Simulation summary

Al5Sb3Te3 in Pmm2, #25 | r2SCAN+rVV10 | elastic constant (C44): 27.4 GPa | elastic constant (C55): 31.7 GPa | elastic constant (C66): 11.8 GPa
intermetallic TaV3Mo4 in Pmmm, #47 | DFT-r2SCAN | elastic constant (C11): 384 GPa | elastic constant (C12): 165 GPa | elastic constant (C13): 157 GPa | elastic constant (C22): 317 GPa | elastic constant (C23): 220 GPa | elastic constant (C33): 339 GPa
ZnGaCrO4 (zinc gallium chromium oxide) in Imma, #74 | r2SCAN+U | elastic constant (C11): 328 GPa | elastic constant (C12): 112 GPa | elastic constant (C13): 160 GPa | elastic constant (C22): 308 GPa | elastic constant (C23): 159 GPa | elastic constant (C33): 284 GPa
CaSnF6 (calcium tin fluoride) in R-3, #148 | DFT-r2SCAN | elastic constant (C15): -3.8 GPa
CH3NH3AsO2·H2O in P21 | r2SCAN+rVV10 | elastic constant (C46): -2.4 GPa
thorium selenite in P21/c, #14 | DFT-r2SCAN | elastic constant (C46): 8.8 GPa
Y6RuI10 (yttrium ruthenium iodide) in P-1, #2 | r2SCAN+rVV10 | elastic constant (C24): -1.0 GPa | elastic constant (C25): -1.0 GPa | elastic constant (C26): -3.7 GPa | elastic constant (C34): -5.7 GPa | elastic constant (C35): -4.1 GPa | elastic constant (C36): 0.6 GPa
BaLaAgS3 (barium lanthanum silver sulfide) in Cmcm, #63 | r2SCAN+rVV10 | elastic constant (C44): 6.6 GPa | elastic constant (C55): 29.6 GPa | elastic constant (C66): 37.8 GPa